DFT results

- vacuum-separated Hf0.5Zr0.5O2 (001) slab containing 6 cation layers and constructed from the monoclinic structure (space group P21/c), alternate Hf and Zr planes, 2×1 cell, no passivation, 2 Sm for Hf and 1 V_O per 53 Å² of cell area, dopants in the innermost layers: r2SCAN+rVV10 (remark: not checked against measurements; includes a rearrangement of a face) Sm incorporation energy from bixbyite Sm2O3 with monoclinic HfO2 formed 0.423 eV per Sm
- free-standing TiO2 in the rutile structure (P42/mnm, (110) slab, thickness = 6 cation layers), 2×1 cell, bare, 2 Sm on Ti sites and 1 O vacancy per 38 Å² cell, dopants in the outermost cation layer: r2SCAN on r2SCAN+rVV10 geometries (remark: not checked against measurements; includes a lasting rearrangement of the host) solution energy (taking up bixbyite Sm2O3 and giving off rutile TiO2) 0.337 eV per Sm, doping-induced change in the vacuum level difference (dopant-side surface minus opposite surface) -0.39 eV